| Compound | Space group | Theory | Result |
|---|---|---|---|
| Ba2AsF | R-3m | HSE06+D3 | calculated VBM–CBM gap 1.63 eV |
| tetragonal CaIr2Si2 | I4/mmm, No. 139 | r²SCAN | volume per atom 16.6 A^3/atom |
| orthorhombic Co4Ni5Al | Cmmm, No. 65 | r²SCAN | calculated VBM–CBM gap 0.00 eV |
| trigonal La4Ir9Si2 | P-3m1, No. 164 | r2SCAN+rVV10 | shear modulus of elasticity 77 GPa; modulus of elasticity 205 GPa |